compound  space group  functional  r.m.s. amplitude of thermal vibration of Na along the c-axis at T = 298 K [angstrom]  rms thermal displacement of Na atoms normal to the c axis at 298 K [angstrom]  r.m.s. amplitude of thermal vibration of Mn along the c-axis at T = 298 K [angstrom]  rms thermal displacement of Mn atoms normal to the c axis at 298 K [angstrom]  r.m.s. amplitude of thermal vibration of C along the c-axis at T = 298 K [angstrom]  rms thermal displacement of C atoms normal to the c axis at 298 K [angstrom]
NaMn(SCN)3·3H2O  P-3, no. 147  r2SCAN+rVV10  0.142  0.206  0.160  0.143  0.157  0.146